Calculated properties

We ran r2SCAN+rVV10 on the reaction Se-Se + HF → Se-F + H-Se of one molecule with one Se-Se bond in amorphous As2Se3 (at one 2.33 Å bond picked as typical, with the attacked Se bonded to 1 Se and 1 As, and the leaving Se to 1 Se and 1 As at an angle of 103° to the bond) (remark: barely checked against measurements; a learned potential made the glass; probably about 0.2 eV too low, to judge by coupled cluster on molecules; the highest of 2 saddles) and found that its transition-state energy relative to the gas-phase molecule and pristine glass is 1.83 eV and its ETS − E(lowest state of the molecule beside the bond) is 2.35 eV.

When an O atom (bonded to 1 In and 3 Ga; to 1 In and 2 Ga without the defect; 2.77 Å from the defect) at interstitial H (charge -1; as a hydroxyl; nearest metals Ga at 2.4 Å, Ga at 2.6 Å, In at 2.6 Å, Ga at 2.7 Å and In at 3.0 Å) in amorphous In-Ga mixed oxide with a molar In-to-Ga ratio of 1:2 is calculated with HSE06 on r2SCAN geometries (remark: such values missed their lab check; a learned potential made the glass; metals trap two of the electrons, and in HSE06 such forms are almost never as stable as charge +1), the electric quadrupole coupling constant C_Q of the O-17 nucleus is -4.24 MHz.

When the band of the bend of OH bonded to Ga (one mode per cell) at the reacting site before the step O-Si(SiCl3)Cl2* + H2O → O-Si(SiCl3)Cl(OH)* + HCl (earlier: Si2Cl6 binds at O-H and loses Cl as HCl; SiCl3 = trichlorosilyl) on amorphous InGaZnO₄ with 6.9 OH/nm² (1.2 nm² per periodic cell) is calculated with PBEsol (remark: such values missed their lab check in r2SCAN+rVV10; one small patch, and a learned potential made the glass), the harmonic frequency is 835 1/cm.

When an added chlorine atom in amorphous Ta₄N (in one cell, at the highest saddle of the easiest endless path, with nearby atoms Ta 2.47, Ta 2.47, Ta 2.49, Ta 2.51, Ta 2.62, Ta 2.98 Å away, without zero-point energy) is calculated with PBEsol on rescaled r2SCAN geometries (remark: not checked against measurements; for H in metallic glasses such barriers are mostly above the measured ones; a learned potential made the glass), the activation energy of permeability (per atom, from Cl₂ gas) is 1.98 eV.

We ran rev-vdW-DF2 on Al(acac)I2* = AlI₂* + acac* on NiAl(100) (Al-terminated) (acac: acetylacetonate) (remark: this method puts whole depositions too far uphill; an adsorbate has partly split) and found that its energy change of the surface reaction, each species adsorbed on its own is 0.12 eV.

We ran r2SCAN+rVV10 on an isolated Re adatom on single-layer WS₂ (unreacted with the surface) (remark: this method missed its lab check; the intact adatom is only metastable) and found that its energy gain on adsorption of an isolated atom, E(slab) + E(free atom) − E(adatom/slab) is 1.14 eV.

We ran LAK on r2SCAN geometries on an O atom (neighbours Ga at 1.81 Å (which has 4 O), Zn at 1.83 Å (3 O), Zn at 1.96 Å (4 O); 2.87 Å from the defect) at an O vacancy (charge +2; the missing O was bonded to 1 In, 1 Ga and 1 Zn; nearest metals Zn at 2.4 Å, Ga at 2.8 Å, In at 2.9 Å, Ga at 3.1 Å and Ga at 3.2 Å) in amorphous In-Ga-Zn oxide (In:Ga:Zn = 1:2:1) (remark: such values missed their lab check; a learned potential made the glass) and found that its electric quadrupole coupling constant C_Q of the O-17 nucleus is 5.36 MHz and its quadrupole asymmetry parameter η is 0.27.

When gaseous CFCl2Br (name: bromodichlorofluoromethane) is calculated with binary-encounter-Bethe (BEB) theory on G0W0 levels//ωB97X-D3(BJ) (remark: not checked against measurements), the Maxwellian electron-impact ionization rate coefficient at Te = 2 eV is 2.1e-16 m³/s, the Maxwellian electron-impact ionization rate coefficient at Te = 3 eV is 2.1e-15 m³/s, the Maxwellian electron-impact ionization rate coefficient at Te = 5 eV is 1.6e-14 m³/s and the Maxwellian electron-impact ionization rate coefficient at Te = 10 eV is 8.6e-14 m³/s.

We ran HISS on Si dangling-bond defect backed by Ge, O and Si, one each, near the interface of HfO₂/SiO₂ on Si₀.₅Ge₀.₅(001) strained to Si (0.7 Å into the Si0.5Ge0.5 from interface 1, the upper (001) face of Si0.5Ge0.5 against SiO2, total charge 0, reaction: among the atoms of Si• + H2S, a step that breaks Ge-Si, Hf-S and S-H and forms Si-H and Si-S) (remark: one path at one site in one model; not checked against measurements) and found that its IS energy referenced to the separated reactants, neutral dangling bond and gas-phase H₂S is -0.84 eV and its EFS − E(DB⁰) − E(H₂S, gas) is -0.64 eV.

We ran RPBE//r2SCAN+rVV10 on the etch step (*O)2SiF2 + HCl(g) + NH3(g) → (*O)SiClF2 + *OH + NH3(g) (HCl breaking the Si-O back bond, with NH3 as the proton's relay; once the site has reacted with 1 HF) on amorphous SiO2 with 4.1 OH per nm² (at the Si that starts bonded to F at 1.57, F at 1.58, O at 1.60 and O at 1.61 Å, whose 1.61 Å bond breaks, 1.45 nm² cell) (remark: r2SCAN+rVV10 missed its lab check on barriers; a higher saddle may lie on the way; one patch of a glass that a learned potential made; one site of one small amorphous model; the saddle covers only a later part of the step; the surface is metastable, as it has a lower form) and found that its ΔE‡ measured from the separated reactants is -0.04 eV.

We ran PBEsol ΔSCF on r2SCAN geometries on Sn_Ga-Hᵢ in monoclinic Ga₂O₃ (charge 0, on the Ga site with 6 O at 1.94 to 2.07 Å, atom: Ga with 1 H at 1.70 Å and 4 O at 1.88 to 1.90 Å, 1.7 Å from the defect) (remark: such values missed their lab check, which had only other elements) and found that its ΔEB(Ga 2p) relative to the same site in the perfect lattice is -0.50 eV and its Ga 2p XPS chemical shift vs. the mean of all gallium sites in the defect-free crystal is -0.43 eV.

When cadmium-doped wurtzite ZnS (33.3% of cation sites) (σ = 0, Zn₃₂Cd₁₆S₄₈ SQS (one configuration), homogeneous P reversal, wurtzite → h-BN-like → inverted wurtzite) is calculated with r2SCAN (remark: not checked against measurements), the switching barrier Eb is 291.9 meV per formula unit, the energy of the polarization-reversed state with respect to the starting state, for a fixed dopant arrangement is 0.1 meV per formula unit and the spontaneous polarisation along c, taken as half the switched charge is 59.6 μC/cm².

We ran r2SCAN+rVV10 on Sb replacing Si at the CoSi₂(111)/graphene-bilayer coincidence interface (Si-terminated CoSi₂) (1 solute per 1.10 nm², 3:7 surface-cell coincidence, twist 10.9°, graphene strain 0.1% and 0.1%) (remark: the same calculation in r2SCAN missed its lab check; an idealized interface, with no sites tried inside the graphene) and found that its ΔW_sep per solute atom (Rice-Wang), solute on the CoSi₂ fracture surface, negative for embrittlement is -0.17 eV and its ΔW_sep/A, solute on the CoSi₂ fracture surface is -0.02 J/m2.

We ran r2SCAN+rVV10//rev-vdW-DF2 on the reaction Ru(cyclo[CH2CHCHCHCHCH])(PhEt)* → Ru(PhEt)* + cyclo[CH2CHCHCHCHCH]* on Ru(10-11) (PhEt: ethylbenzene) (remark: the same calculation in rev-vdW-DF2 missed its lab check; an adsorbate's ring lies on the surface, and has nearly left its metal; the saddle is mainly another motion than the bond's breaking) and found that its transition-state energy relative to the adsorbed reactant is 0.25 eV.

When an ordered monolayer of the thiol C6H6S (R-SH → RS* + H*, R = phenyl, H* on a surface anion) on clean rutile TiO₂(110) slab is calculated with rev-vdW-DF2 (remark: not checked against measurements; sensitive to the slab's thickness; a small difference, which magnifies errors; at one density or more, protons moved, so the layer isn't quite the equation's product), the differential reaction energy per molecule from 2.61 to 3.49 molecules/nm² (negative = favorable) is -0.8 eV.

We ran HSE06-D3(BJ) on r2SCAN+rVV10 geometries on a free-standing graphene membrane with a 21.8° 5-7 tilt grain boundary and one N atom (remark: barely checked against measurements) and found that its Eb (most stable site, vs. free atom, positive when bound) is 2.04 eV, its formation energy at the deepest site with ½ N₂ as reference is 2.83 eV and its ΔE_trap at the deepest site (relative to a pristine-sheet adatom, negative if trapped) is -1.63 eV.

When interstitial H in amorphous In-Si oxide (In:Si = 14:1) (charge -1, as a hydroxyl whose O is bonded to In at 2.20 Å, In at 2.21 Å, In at 2.36 Å, with the next O 1.44 Å from H) is calculated with r2SCAN (remark: a learned potential made the glass; this method's wavenumbers just missed their lab check), the harmonic O-H stretching frequency is 2257 1/cm, the d_O-H is 1.041 Å and the q_Bader(H) is 0.63 e.

We ran HSE06 ΔSCF on r2SCAN geometries on a random atom in amorphous indium gallium zinc oxide with an atomic ratio of In:Ga:Zn = 1:1:2 (no defects) (remark: not checked against measurements; a learned potential made the glass) and found that its ΔBE(O 1s) vs. the defect-free film's O mean, avg. of the 3 sites bonded to 1 In + 2 Zn is -0.67 eV, its ΔBE(O 1s) vs. the defect-free film's O mean, avg. of the 9 sites bonded to 1 In + 3 Zn is -0.10 eV, its Zn 2p core-level shift (CLS) averaged over 16 sites and referenced to the mean Zn binding energy in the defect-free film is -0.04 eV, its Zn 2p binding energy minus its mean over Zn atoms in the defect-free film, lowest of 16 sites is -0.54 eV and its Eb(Zn 2p, highest of 16 sites) − Eb(Zn 2p, defect-free film mean) is 0.40 eV.

When one impact of a neutral 50 eV Ar atom on rearranged configuration of F- and NH-bearing amorphous Si₃N₄ (incident at 75° from the normal, on a line that passes 0.80 Å from H 0.7 Å above the top and 1.53 Å from N at the top, slab at 0 K) is calculated with PBEsol on r2SCAN geometries (remark: not checked against measurements; a longer run might end differently; one trajectory, not a mean; a learned potential made the glass), the net energy change of the relaxed slab plus any departed species at rest, relative to the pristine slab and the free projectile is 2.56 eV.

We ran PBE0-D3(BJ)//ωB97X-D3(BJ) on the reactant complex of the gas-phase oxidative addition Ru(Me-amd)2(CO) + HI → RuH(Me-amd)2I(CO) (singlet; Me-amd: N,N'-dimethylacetamidinate) (remark: not checked against measurements) and found that its ΔH_298 with respect to the isolated reactants is -50.7 kJ mol⁻¹.

We ran HSE06 on r2SCAN geometries on an In atom (with a share of the trapped electrons; neighbours O at 2.16, 2.17 and 2.22 Å; nearest metal In at 3.04 Å; 2.89 Å from the defect) at interstitial H (charge -1; as a hydroxyl; nearest metals Ga at 2.4 Å, Zn at 2.5 Å, In at 2.6 Å, In at 2.8 Å and In at 2.9 Å) in amorphous indium gallium zinc oxide with an atomic ratio of In:Ga:Zn = 3:1:1 (remark: such values missed their lab check, which had only other elements; a learned potential made the glass; it may ionize in a larger cell; metals trap two of the electrons, and in HSE06 such forms are almost never as stable as charge +1; includes a lasting rearrangement of the glass) and found that its QCC C_Q for In-115 is -166 MHz and its quadrupole asymmetry parameter η is 0.84.

We ran r2SCAN-D4/SMD//B3LYP-D4 on the aqueous oxidation of the Ge-Ge bond of Ge(OGeH3)2(GeH3)-GeH3 (a cluster model of germanium under its native oxide) by HO2⁻ (multistep oxidation in 1 M etchant with 3 extra explicit solvent waters) (remark: this method missed its lab check; the change with temperature is unreliable; ωB97M-V's barriers for Ge and SiGe are far above those from measured etch rates) and found that its log10 k (Eyring, per bond, k in s⁻¹, 80 °C, 1 M etchant) is 7.1.

When an Os_Hf center in monoclinic HfO₂ (charge -3, spin 1/2, about C1 symmetry, nucleus: Hf with 7 O at 2.06 to 2.32 Å and 1 Os at 2.62 Å, 2.62 Å from the atom with the most spin) is calculated with HSE06 (remark: hardly checked against measurements for such a metal; this charge is never the stable one; the isotropic part lacks core polarization), the Hf-177 isotropic HFCC is -11.1 MHz and the ¹⁷⁷Hf anisotropic hyperfine parameter b (A∥ = a + 2b) is -0.81 MHz.

We ran ωB97M-V//ωB97X-D3(BJ) on gaseous SbH2(NEt2) (name: (diethylamido)dihydridoantimony) (remark: the ion is at best metastable) and found that its Sb-centred 5p character of the orbital holding the additional electron in the structurally relaxed anion is 59 %, its N-centred 2p character of the orbital holding the additional electron in the structurally relaxed anion is 17 %, its H-centred 1s character of the orbital holding the additional electron in the structurally relaxed anion is 13 %, its excess-electron MO fraction outside the free atoms' occupied AO shells (optimized anion) is 5 % and its excess-electron orbital RMS radius (optimised anion) is 2.2 Å.